According to r²SCAN, AgCd2AlTe4 (I-42m) has a heat of formation of -0.5 eV per atom.